{"formula": "ScIrO4", "sg": "P21/c", "xc": "r2SCAN", "volume [Å³/atom]": 11.1}
{"formula": "Pb3STe2", "sg": "C2/m", "xc": "HISS", "volume [Å³/atom]": 31.4}
{"formula": "AgCuAsO4", "sg": "I-4", "xc": "r2SCAN", "volume [Å³/atom]": 13.5}
{"formula": "ordered TlOCl0.5Br0.5", "sg": "Pmm2", "xc": "r²SCAN+D3(BJ)", "volume [Å³/atom]": 22.1}